1. Si5C in Imm2, at 4.5 GPa: PBEsol computed energy gap 0.00 eV